First-principles data

Within GW (G0W0@PBEsol), SnSi3C4 in P3m1, no. 156 ((0001)-plane biaxial strain: +1.5%) is found to have a calculated band gap of 1.91 eV.

PdZnO2 in Pmna, no. 53 (+2% (010) biaxial strain, out-of-plane dimension fixed) was studied in PBE, where its calculated lowest direct bandgap equals 1.083 eV.

Within SevenNet-l3i5 (machine-learned potential), CrWO4 in Cmmm, no. 65 (remark: doubtful: it relaxed to a cell whose proportions differ from the given one's by over 8%) is found to have an average volume per atom of 11.3 A^3/atom.

Within PET-OMAD-S (machine-learned potential), TiZr2HfO8 in P2, no. 3 (1.5 GPa) is found to have an average volume per atom of 13.2 A^3/atom.